low-density amorphous structure of InGaZnO₄ at 4.75 grams per cubic centimetre, Ga atom (bonded to 4 O; 3.74 Å from the defect) at interstitial H (charge -1; as a hydroxyl; nearest metals Zn at 2.4 Å, In at 2.7 Å, In at 2.8 Å, Zn at 2.9 Å and In at 2.9 Å) / r2SCAN meta-GGA (remark: not checked against measurements; a learned potential made the glass; metals trap two of the electrons, and in HSE06 such forms are almost never as stable as charge +1; includes a lasting rearrangement of the glass; without the cell's charged background, about 0.2 eV higher per unit of positive charge; with the core hole its sign may differ) / initial-state Ga 1s binding-energy shift (relative to its element's mean in the defect-free film): 0.04 eV / initial-state Ga 1s binding-energy shift (relative to the same atom without the defect): -0.19 eV
anation of [Cr(H₂O)₆]³⁺ by C₂H₃O₂⁻ in aqueous medium to yield [Cr(C₂H₃O₂)(H₂O)₅]²⁺ and H₂O, ligand, in any protonation state: acetate / PBE0-D3(BJ)/SMD//B3LYP-D4 with no outer waters (remark: the same calculation in ωB97M-V/SMD missed its lab check; the method's mean absolute error on like measurements is 8.8 log units) / log10 of the binding constant at 25 °C: 16.3
Ni in place of one Ir atom 0.3 Å below the Al/Ir-terminated IrAl(110) surface / rev-vdW-DF2 (remark: this method missed its lab check on pure metals) / substitution energy (Ni taken from ferromagnetic solid Ni, Ir returned to solid Ir): 0.42 eV / segregation energy (from the like site 4.4 Å deep, negative if this site is favored): -0.33 eV
Si(111) surface with Cl termination, reaction SiCl2(g) + Cl* → SiCl3* (insertion in a surface bond) at a surface Si atom, 1.15 nm² cell / RPBE//r²SCAN+rVV10 (remark: not checked against measurements) / adsorption energy before reaction (negative if bound): 0.15 eV / reaction energy (from the separated reactants to the product): 0.35 eV